First-principles data

| compound | symmetry | case | method | remark | result | experiment |
|---|---|---|---|---|---|---|
| hexagonal URhGa | P-62m | neutral Rh vacancy (VRh) (next to 3 Ga and 6 U), 27-atom host supercell, chemical potentials taken from the elemental phases | DFT-PBEsol | - | E_f 1.91 eV | - |
| cubic Au3TaSe4 | P-43m | - | hybrid DFT (HSE06) | - | enthalpy of formation -0.43 eV per atom | - |
| rhombohedral Hf3Rh4In | R-3m | - | OFR2 | - | average DOS within approximately ±0.4 eV of the Fermi level 0.691 states/eV per atom | - |
| (010)-oriented monoclinic ZrTiN surface | C2/m | slab thickness = 7.9 Å | PET-OMat-S (machine-learned potential) | - | surface energy γ 2.02 J/m2 | - |
| enargite-type Cu3SbS4 | - | Si substitutional on S (SiS) (site 3 of 3), substitution level 1/16 | SevenNet-l3i5 (machine-learned potential) | - | substitution energy 0.97 eV | - |
| tetragonal Y2WO6 | P42/mnm | Sr substitutional on Y (SrY), substitution level 1/8 | DFT (r2SCAN) | doubtful: the moment doesn't fit the electron count, so bands are partly filled on this k-mesh | calculated largest E_g near the Fermi energy 3.002 eV; calculated HOMO-LUMO gap 0.000 eV | - |
| trigonal MgZnO2 | P3m1 | - | DFT (r2SCAN) | - | calculated largest E_g near the Fermi energy 2.085 eV; calculated HOMO-LUMO gap 2.085 eV | Mg0.5Zn0.5O (alloy): band gap = 4.5 eV (film) |
| Ca3CoMnO6 | R-3c | - | DFT (r2SCAN) | - | max. atomic spin moment m_s 2.721 Bohr magnetons | - |